DFT results

Formula  Space group  Method  Remark  Calculated VBM–CBM gap [eV]
Tl2Ca(CO3)2  R-3m  HSE06 hybrid DFT  -  4.93
K2NiF6 (dipotassium hexafluoronickelate)  Fm-3m, #225  GW (G0W0@r2SCAN)  -  5.85
TmP5O14  C2/c, #15  HSE06 hybrid DFT  4f levels left out  7.49
Cm4O3Br4  Pmm2, #25  HSE06 hybrid DFT  -  1.18
YbS2Cl2  P-1, #2  HSE06 hybrid DFT  -  0.00
NaTaF6  Fm-3m  HSE06 hybrid DFT  -  8.69
K2U2HfTe6  C2/m, #12  HSE06 hybrid DFT  -  0.51
Ra3Am2O5Te  Pmmm, #47  HSE06 hybrid DFT  -  2.41